Computed values

PBE gives the Ge(Zr) (q = 0) defect in ZrGeTe4 (space group Cmc2_1, #36) (36-atom supercell, referenced to the pure elements) an E_form of 3.62 eV.

PBEsol predicts that the V(Al) (q = 0) defect in full-Heusler Co2FeAl (32-atom supercell, referenced to the pure elements) has an E_form of 3.56 eV.